We ran r2SCAN+rVV10 on inverse perovskite strontium lithium hydride and found that its volume is 10.8 Å³ per atom.